Calculated properties

According to HISS, substitutional Zn on an Hf site near the amorphous HfO₂/amorphous InGa₃Zn₂O₈ interface (site in the amorphous HfO₂ film, 0.9 Å off interface 2, CN = 6 (O)) (remark: one site in one model; a metastable level in HSE06; includes a wider rearrangement of the stack; involves a charge at which the stack's own anions bond to each other; not converged with the cell's size; the same calculation in HSE06 missed its lab check) has a thermodynamic transition level ε(+2/+1) relative to the valence band maximum of amorphous InGa₃Zn₂O₈ of 1.66 eV.